At the Boltzmann equation in PET-MAD (on a structure that the potential relaxed and DFT didn't) level, AuScS2 (R-3m) (temperature: 300) shows an average κL at 300 K (MLIP, BTE) of 8.80 W/mK, a phonon thermal conductivity in the direction of highest conductivity at 300 K from Boltzmann transport calculations with an ML potential of 10.40 W/mK, a lattice thermal conductivity along the least conductive direction at 300 K (BTE, machine-learned potential) of 8.00 W/mK, a κL,max/κL,min at 300 K (MLIP, BTE) of 1.30, an average lattice thermal conductivity without isotope scattering at 300 K from the Boltzmann transport equation with a machine-learned interatomic potential of 8.80 W/mK and an average phonon broadening relative to mode frequency at 300 K from the BTE with a machine-learning force field of 1.5 %.

At the Boltzmann equation in PET-MAD, on a structure that the potential relaxed and DFT didn't level, KSbTeO6 (P312) (temperature: 300) shows an average κL at 300 K (MLIP, BTE) of 8.27 W/mK, a phonon thermal conductivity in the direction of highest conductivity at 300 K from Boltzmann transport calculations with an ML potential of 11.82 W/mK, a lattice thermal conductivity along the least conductive direction at 300 K (BTE, machine-learned potential) of 1.17 W/mK, a κL,max/κL,min at 300 K (MLIP, BTE) of 10.09, an average lattice thermal conductivity without isotope scattering at 300 K from the Boltzmann transport equation with a machine-learned interatomic potential of 8.38 W/mK and an average phonon broadening relative to mode frequency at 300 K from the BTE with a machine-learning force field of 1.3 %.

At the Boltzmann equation in PET-MAD, on a structure that the potential relaxed and DFT didn't level, Ga2ZrSe4 (P-3m1) (temperature: 300) shows an average κL at 300 K (MLIP, BTE) of 9.42 W/mK, a phonon thermal conductivity in the direction of highest conductivity at 300 K from Boltzmann transport calculations with an ML potential of 13.92 W/mK, a lattice thermal conductivity along the least conductive direction at 300 K (BTE, machine-learned potential) of 0.43 W/mK, a κL,max/κL,min at 300 K (MLIP, BTE) of 32.58, an average lattice thermal conductivity without isotope scattering at 300 K from the Boltzmann transport equation with a machine-learned interatomic potential of 9.81 W/mK and an average phonon broadening relative to mode frequency at 300 K from the BTE with a machine-learning force field of 1.2 %.

At the Boltzmann equation in PET-MAD, on a structure that the potential relaxed and DFT didn't level, La2Zn3P4 (P63/mmc) (temperature: 300) shows an average κL at 300 K (MLIP, BTE) of 3.95 W/mK, a phonon thermal conductivity in the direction of highest conductivity at 300 K from Boltzmann transport calculations with an ML potential of 4.86 W/mK, a lattice thermal conductivity along the least conductive direction at 300 K (BTE, machine-learned potential) of 2.15 W/mK, a κL,max/κL,min at 300 K (MLIP, BTE) of 2.25, an average lattice thermal conductivity without isotope scattering at 300 K from the Boltzmann transport equation with a machine-learned interatomic potential of 4.10 W/mK and an average phonon broadening relative to mode frequency at 300 K from the BTE with a machine-learning force field of 2.2 %.

According to Boltzmann equation in PET-MAD, on a structure that the potential relaxed and DFT didn't, KLaSe2 (P63/mmc) (temperature: 300) has an average κL at 300 K (MLIP, BTE) of 3.65 W/mK, a phonon thermal conductivity in the direction of highest conductivity at 300 K from Boltzmann transport calculations with an ML potential of 4.76 W/mK, a lattice thermal conductivity along the least conductive direction at 300 K (BTE, machine-learned potential) of 1.45 W/mK, a κL,max/κL,min at 300 K (MLIP, BTE) of 3.28, an average lattice thermal conductivity without isotope scattering at 300 K from the Boltzmann transport equation with a machine-learned interatomic potential of 3.72 W/mK and an average phonon broadening relative to mode frequency at 300 K from the BTE with a machine-learning force field of 1.3 %.

According to Boltzmann equation in PET-OMat (on a structure that the potential relaxed and DFT didn't), TaVFe2Sb2 (R3m) (temperature: 300) has an average κL at 300 K (MLIP, BTE) of 10.50 W/mK, an average lattice thermal conductivity without isotope scattering at 300 K from the Boltzmann transport equation with a machine-learned interatomic potential of 10.60 W/mK, an average phonon broadening relative to mode frequency at 300 K from the BTE with a machine-learning force field of 0.6 % and a phonon MFP at 50% of cumulative κL at 300 K from the Boltzmann transport equation with an MLIP of 56.4 nm.

According to Boltzmann equation in PET-MAD (on a structure that the potential relaxed and DFT didn't), post-perovskite NaZnF3 (temperature: 300) has an average κL at 300 K (MLIP, BTE) of 2.70 W/mK, a phonon thermal conductivity in the direction of highest conductivity at 300 K from Boltzmann transport calculations with an ML potential of 3.40 W/mK, a lattice thermal conductivity along the least conductive direction at 300 K (BTE, machine-learned potential) of 1.90 W/mK, a κL,max/κL,min at 300 K (MLIP, BTE) of 1.79, an average lattice thermal conductivity without isotope scattering at 300 K from the Boltzmann transport equation with a machine-learned interatomic potential of 2.80 W/mK and an average phonon broadening relative to mode frequency at 300 K from the BTE with a machine-learning force field of 5.8 %.

According to Boltzmann equation in PET-MAD, on a structure that the potential relaxed and DFT didn't, Cs2OsO4F2 (Cmc21) (temperature: 300) has an average κL at 300 K (MLIP, BTE) of 0.51 W/mK, a phonon thermal conductivity in the direction of highest conductivity at 300 K from Boltzmann transport calculations with an ML potential of 0.58 W/mK, a lattice thermal conductivity along the least conductive direction at 300 K (BTE, machine-learned potential) of 0.43 W/mK, a κL,max/κL,min at 300 K (MLIP, BTE) of 1.34, an average lattice thermal conductivity without isotope scattering at 300 K from the Boltzmann transport equation with a machine-learned interatomic potential of 0.51 W/mK and an average phonon broadening relative to mode frequency at 300 K from the BTE with a machine-learning force field of 6.1 %.

According to Boltzmann equation in PET-MAD, on a structure that the potential relaxed and DFT didn't, NaAlGeO4 (Pnma) (temperature: 300) has an average κL at 300 K (MLIP, BTE) of 4.45 W/mK, a phonon thermal conductivity in the direction of highest conductivity at 300 K from Boltzmann transport calculations with an ML potential of 6.02 W/mK, a lattice thermal conductivity along the least conductive direction at 300 K (BTE, machine-learned potential) of 1.82 W/mK, a κL,max/κL,min at 300 K (MLIP, BTE) of 3.30, an average lattice thermal conductivity without isotope scattering at 300 K from the Boltzmann transport equation with a machine-learned interatomic potential of 4.49 W/mK and an average phonon broadening relative to mode frequency at 300 K from the BTE with a machine-learning force field of 2.3 %.

According to Boltzmann equation in PET-MAD, on a structure that the potential relaxed and DFT didn't, NaLi2Cu3N2 (C2) (temperature: 300) has an average κL at 300 K (MLIP, BTE) of 3.23 W/mK, a phonon thermal conductivity in the direction of highest conductivity at 300 K from Boltzmann transport calculations with an ML potential of 3.83 W/mK, a lattice thermal conductivity along the least conductive direction at 300 K (BTE, machine-learned potential) of 2.30 W/mK, a κL,max/κL,min at 300 K (MLIP, BTE) of 1.67, an average lattice thermal conductivity without isotope scattering at 300 K from the Boltzmann transport equation with a machine-learned interatomic potential of 3.26 W/mK and an average phonon broadening relative to mode frequency at 300 K from the BTE with a machine-learning force field of 2.8 %.

According to Boltzmann equation in PET-MAD (on a structure that the potential relaxed and DFT didn't), Na2S (P-62m) (temperature: 300) has an average κL at 300 K (MLIP, BTE) of 1.50 W/mK, a phonon thermal conductivity in the direction of highest conductivity at 300 K from Boltzmann transport calculations with an ML potential of 1.70 W/mK, a lattice thermal conductivity along the least conductive direction at 300 K (BTE, machine-learned potential) of 1.30 W/mK, a κL,max/κL,min at 300 K (MLIP, BTE) of 1.29, an average lattice thermal conductivity without isotope scattering at 300 K from the Boltzmann transport equation with a machine-learned interatomic potential of 1.50 W/mK and an average phonon broadening relative to mode frequency at 300 K from the BTE with a machine-learning force field of 5.5 %.

At the Boltzmann equation in PET-OMAD (on a structure that the potential relaxed and DFT didn't) level, marcasite-type RuSb2 (temperature: 300) shows an average κL at 300 K (MLIP, BTE) of 20.40 W/mK, a phonon thermal conductivity in the direction of highest conductivity at 300 K from Boltzmann transport calculations with an ML potential of 21.00 W/mK, a lattice thermal conductivity along the least conductive direction at 300 K (BTE, machine-learned potential) of 19.4 W/mK, a κL,max/κL,min at 300 K (MLIP, BTE) of 1.08, an average lattice thermal conductivity without isotope scattering at 300 K from the Boltzmann transport equation with a machine-learned interatomic potential of 21.10 W/mK and an average phonon broadening relative to mode frequency at 300 K from the BTE with a machine-learning force field of 0.4 %.